Calculated properties

Calculations on a F–vacancy defect pair (Fᵢ–v_Si) in 4H-SiC (quasi-cubic Si site, spin moment 1 μB in charge state -2 and 0 μB in charge state -3) with DD-r2SCAN yield a (2-/3-) thermodynamic transition level above the valence band edge of 3.12 eV and a (2-/3-) thermodynamic transition level below the conduction band edge of 0.38 eV.
Calculations on substitutional Pb on the Mo site in 2H-MoSe₂ with r2SCAN+rVV10 with HSE06 band edges (remark: spin-orbit coupling matters here, and is left out; a charge may not be stable) yield a (+/0) thermodynamic transition level above the valence band edge of 0.10 eV and a (+/0) thermodynamic transition level below the conduction band edge of 1.29 eV.
Calculations on substitutional Na on the Ga site in β-Ga₂O₃ (Wyckoff letter i, multiplicity 4, bonded to 6 O, mean bond length 1.99 Å) with DFT-HSE06 (remark: the host's gap may be too narrow) yield a (+/0) thermodynamic transition level above the valence band edge of 0.66 eV, a (+/0) thermodynamic transition level below the conduction band edge of 3.55 eV, a (0/-) thermodynamic transition level above the valence band edge of 1.16 eV and a (0/-) thermodynamic transition level below the conduction band edge of 3.04 eV.
Calculations on the Li interstitial in InAl₃P₄ (space group P-43m, No. 215) (alloy with ordered site occupancies) with DD-RSH-CAM + a hydrogenic model with r2SCAN's band mass (remark: a lower state may be missing; this method missed its lab check) yield a (+/0) thermodynamic transition level above the valence band edge of 2.47 eV and a (+/0) thermodynamic transition level below the conduction band edge of 0.08 eV.
Calculations on the Li interstitial in GaAlSb₂ (space group P-4m2, No. 115) (alloy with ordered site occupancies) with DD-RSH-CAM + a hydrogenic model with r2SCAN's band mass (remark: a lower state may be missing; spin-orbit coupling matters here, and is left out; this method missed its lab check) yield a (+/0) thermodynamic transition level above the valence band edge of 1.15 eV and a (+/0) thermodynamic transition level below the conduction band edge of 0.01 eV.
Calculations on La on Al's site in α-Al2O3 (space group R-3c) (in its lowest form at each charge) with DD-r2SCAN (remark: not checked against measurements) yield a (+/0) thermodynamic transition level above the valence band edge of 1.71 eV, a pressure coefficient of the (+1/0) charge transition level with respect to the valence band edge of -5 meV/GPa and a rate of change with pressure of EC − ET for the (+1/0) level of 55 meV/GPa.
Calculations on substitutional Gd on the Zn site in ZnSe with DD-RSH-CAM + a hydrogenic model with r2SCAN's band mass (remark: this method missed its lab check; 4f levels left out) yield a (+/0) thermodynamic transition level above the valence band edge of 3.06 eV and a (+/0) thermodynamic transition level below the conduction band edge of 0.02 eV.
With DFT-r2SCAN, we obtain for a Zn–Mg defect pair (Zn_Ga–Mg_Ga) in GaN (overall spin moment 1 μB when the defect charge is -1, 0 μB when it is -2) (remark: the pair isn't bound at some charges; this method missed its lab check) a (-/2-) thermodynamic transition level above the valence band edge of 0.71 eV and a (-/2-) thermodynamic transition level below the conduction band edge of 1.65 eV.
Calculations on the Au interstitial in Pb₂ZrTiO₆ (space group R3m, No. 160) with DFT-HSE06 (remark: a lower state may be missing; spin-orbit coupling matters here, and is left out; less sure for a partly filled d or f shell; the host's gap is unsure; this method missed its lab check) yield a (3+/+) thermodynamic transition level above the valence band edge of 1.67 eV, a (3+/+) thermodynamic transition level below the conduction band edge of 2.25 eV, a (+/-) thermodynamic transition level above the valence band edge of 2.82 eV and a (+/-) thermodynamic transition level below the conduction band edge of 1.10 eV.
Calculations on substitutional Si on the Se site in Ge₄SeS₃ (space group P-1, No. 2) (alloy with ordered site occupancies) with G0W0@r2SCAN + r2SCAN+rVV10 relaxation energies (remark: not converged with the cell's size; not checked against measurements) yield a (0/2-) thermodynamic transition level above the valence band edge of 0.74 eV.
With DFT-r2SCAN, we obtain for O interstitial in amorphous In-Ga-O (In:Ga = 3:1) (at a site where it rests at charge 0 as a peroxide ion, with O bonded to In at 2.16 Å, In at 2.25 Å, In at 2.45 Å, and O bonded to Ga at 2.01 Å, In at 2.10 Å) (remark: a learned potential made the glass; not checked against measurements, and a related check on crystals missed; one site in one model) a (0/2-) thermodynamic transition level above the valence band edge of 0.74 eV.
With r2SCAN+rVV10 on r2SCAN geometries, we obtain for a single Mo interstitial in amorphous SiOₓ, x = 1.75 (average of the lowest-energy sites of the cells) (remark: not checked against measurements; the glass is a bond-switching model; inside a band) a (3+/2+) thermodynamic transition level above the valence band edge of -1.14 eV.
With DD-RSH-CAM, we obtain for P on O's site in tetragonal PbTiO3 (space group P4mm) (on the 2c site with 2 Ti neighbours at a mean 1.97 Å) (remark: this method missed its lab check) a (5+/-) thermodynamic transition level above the valence band edge of 2.09 eV and a (5+/-) thermodynamic transition level below the conduction band edge of 1.77 eV.
Calculations on the Ar interstitial in tausonite (SrTiO₃) with DD-RSH-CAM (remark: the carriers may be the host's own; a lower state may be missing; the guest may have taken a host atom's site; this method missed its lab check) yield a (2+/0) thermodynamic transition level above the valence band edge of 2.59 eV and a (2+/0) thermodynamic transition level below the conduction band edge of 1.68 eV.
Calculations on the N interstitial in ZrSiO₄ (space group I4₁/amd, No. 141) with G0W0@r2SCAN + r2SCAN relaxation energies (remark: a lower state may be missing; the host's gap may be too narrow; not converged with the cell's size; not checked against measurements) yield a (0/-) thermodynamic transition level above the valence band edge of 3.21 eV.
Calculations on substitutional Ru on the Cd site in CdTe with G0W0@r2SCAN + r2SCAN+rVV10 relaxation energies (remark: spin-orbit coupling matters here, and is left out; less sure for a partly filled d or f shell; not converged with the cell's size; not checked against measurements) yield a (2+/+) thermodynamic transition level above the valence band edge of 0.52 eV.
With DFT-HSE06, we obtain for substitutional Bi on the Si site in Si₂CN₄ (space group Aea2, No. 41) (remark: spin-orbit coupling matters here, and is left out; the carriers may be the host's own; a charge may not be stable; the host's gap may be too narrow; this method missed its lab check) a (+/0) thermodynamic transition level above the valence band edge of 0.79 eV, a (+/0) thermodynamic transition level below the conduction band edge of 4.99 eV, a (-/2-) thermodynamic transition level above the valence band edge of 5.14 eV and a (-/2-) thermodynamic transition level below the conduction band edge of 0.64 eV.
Calculations on substitutional Ag on the Al site in YAl₃N₄ (space group Cm, No. 8) (ordered alloy, Wyckoff position 2a, coordinated by 4 N at an average distance of 1.96 Å) with r2SCAN with HSE06 band edges (remark: less sure for a partly filled d or f shell; an unsure finite-size correction; the host's gap may be too narrow) yield a (3+/0) thermodynamic transition level above the valence band edge of 0.63 eV and a (3+/0) thermodynamic transition level below the conduction band edge of 3.08 eV.
Calculations on substitutional Ag on the Hf site in tetragonal HfO₂ with DFT-HSE06 (remark: less sure for a partly filled d or f shell; the host's gap may be too narrow) yield a (+/2-) thermodynamic transition level above the valence band edge of 1.74 eV, a (+/2-) thermodynamic transition level below the conduction band edge of 4.59 eV, a (2-/3-) thermodynamic transition level above the valence band edge of 2.35 eV, a (2-/3-) thermodynamic transition level below the conduction band edge of 3.98 eV, a (3-/4-) thermodynamic transition level above the valence band edge of 5.83 eV and a (3-/4-) thermodynamic transition level below the conduction band edge of 0.51 eV.
With DFT-HSE06, we obtain for substitutional Au on the Si site in low quartz (SiO₂) (global-minimum configuration found for each charge state) (remark: not checked against measurements) a (+/0) thermodynamic transition level above the valence band edge of 0.75 eV.
Calculations on cobalt interstitial in amorphous Si₄O₅N₂ (average of the lowest-energy sites of the cells) with DD-PBE0 on r2SCAN geometries (remark: not checked against measurements; a learned potential made the glass) yield a (2+/+) thermodynamic transition level above the valence band edge of 3.07 eV.
With DD-RSH-CAM, we obtain for the Ru interstitial in cubic Sc₂O₃ (remark: a lower state may be missing; less sure for a partly filled d or f shell; the host's gap may be too wide; this method missed its lab check) a (3+/2+) thermodynamic transition level above the valence band edge of 2.32 eV, a (3+/2+) thermodynamic transition level below the conduction band edge of 4.95 eV, a (2+/+) thermodynamic transition level above the valence band edge of 4.88 eV, a (2+/+) thermodynamic transition level below the conduction band edge of 2.40 eV, a (+/0) thermodynamic transition level above the valence band edge of 5.73 eV and a (+/0) thermodynamic transition level below the conduction band edge of 1.55 eV.
Calculations on substitutional Be on the Al site in Ga₃AlP₄ (space group P-43m, No. 215) (alloy with ordered site occupancies) with r2SCAN with HSE06 band edges + a hydrogenic model with r2SCAN's band mass (remark: this method missed its lab check) yield a (0/-) thermodynamic transition level above the valence band edge of 0.08 eV and a (0/-) thermodynamic transition level below the conduction band edge of 2.21 eV.
Calculations on substitutional Er on the Hf site in hafnon (HfSiO₄) with DD-RSH-CAM (remark: a lower state may be missing; a charge may not be stable; this method missed its lab check; 4f levels left out) yield a (0/-) thermodynamic transition level above the valence band edge of 1.48 eV and a (0/-) thermodynamic transition level below the conduction band edge of 7.41 eV.
Calculations on a N–C defect pair (Nᵢ–C_Si) in Si (overall spin moment 0 μB when the defect charge is +1, 1 μB when it is 0) with HISS (remark: this method missed its lab check) yield a (+/0) thermodynamic transition level above the valence band edge of 0.63 eV and a (+/0) thermodynamic transition level below the conduction band edge of 0.80 eV.
Calculations on a vacancy–Ti defect pair (v_N–Ti_Si) in β-Si₃N₄ (global-minimum configuration found for each charge state) with DD-r2SCAN (remark: not checked against measurements) yield a (+/0) thermodynamic transition level above the valence band edge of 2.32 eV, a pressure coefficient of the (+1/0) charge transition level with respect to the valence band edge of 5 meV/GPa and a rate of change with pressure of EC − ET for the (+1/0) level of 10 meV/GPa.
With G0W0@r2SCAN + r2SCAN+rVV10 relaxation energies, we obtain for interstitial Pd in alpha-GeSe (space group Pnma) (remark: a lower state may be missing; less sure for a partly filled d or f shell; a charge may not be stable; not converged with the cell's size; not checked against measurements) a (2+/+) thermodynamic transition level above the valence band edge of 0.22 eV and a (+/0) thermodynamic transition level above the valence band edge of 0.36 eV.
With G0W0@r2SCAN + r2SCAN relaxation energies, we obtain for the Au interstitial in hexagonal GeO₂ (remark: a lower state may be missing; spin-orbit coupling matters here, and is left out; less sure for a partly filled d or f shell; an unsure finite-size correction; the carriers may be the host's own; a charge may not be stable; the host's gap may be too narrow; not converged with the cell's size; not checked against measurements) a (3+/2+) thermodynamic transition level above the valence band edge of 1.10 eV.
With r2SCAN+rVV10 + spin-orbit coupling, we obtain for H adsorbed on free-standing single-layer TiS₃ (remark: depends on the cell's size; a carrier spreads over the cell; the same atoms are lower as another defect; such values missed their lab check) a (+/0) thermodynamic transition level above the valence band edge of 0.23 eV, a (+/0) thermodynamic transition level below the conduction band edge of 0.29 eV and a Fermi-level position of the +1/0 charge-state transition, with the vacuum level as zero of -5.36 eV.
Calculations on substitutional Os on the Al site in AlN (overall spin moment 0 μB when the defect charge is +1, 1 μB when it is 0) with DD-r2SCAN yield a (+/0) thermodynamic transition level above the valence band edge of 3.62 eV and a (+/0) thermodynamic transition level below the conduction band edge of 3.03 eV.
Calculations on Nb on Ge's site in diamond-cubic Ge (space group Fd-3m) (in its lowest form at each charge) with DFT-HSE06 yield a (0/-) thermodynamic transition level above the valence band edge of 0.14 eV, a pressure coefficient of the (0/-1) charge transition level with respect to the valence band edge of 7 meV/GPa and a rate of change with pressure of EC − ET for the (0/-1) level of 44 meV/GPa.
Calculations on substitutional vanadium on the B site in cubic BAs (space group F-43m, No. 216) (spin state with total moment 2 μB for defect charge 0 and 3 μB for defect charge -1, metastable form of the defect at charge -1) with HISS (remark: this method missed its lab check) yield a (0/-) thermodynamic transition level above the valence band edge of 1.74 eV and a (0/-) thermodynamic transition level below the conduction band edge of 0.41 eV.